Calculated properties

We ran DFT-r2SCAN on R-niobium(V) oxide (C2/m) and found that its Li insertion capacity is 98 mAh/g.
We ran DFT-r2SCAN on vanadium(V) oxide (Pnma) (element: Li) and found that its Li insertion capacity is 142 mAh/g.